Calculated properties

crystal; symmetry; method; atomic volume [A^3/atom]
Na2Ba6BiSbO12; R-3; DFT (LDA); 16.4